DFT results

BaGaSb (P3m1) by GGA-PBEsol (remark: doubtful: the gap is so narrow that the bands may be crossed or inverted) → theoretical smallest direct gap 0.678 eV
AgCaAsS4 (I-4) by evGW0@r2SCAN → theoretical smallest direct gap 3.551 eV